{"formula": "tetragonal MgAl2Se4", "sg": "I-4", "case": "neutral Se vacancy (V_Se), 56-atom supercell", "xc": "DFT (r2SCAN)", "mean outward shift of the defect site's first shell of neighbours [Å]": -0.157, "largest shift of a host atom [Å]": 0.550}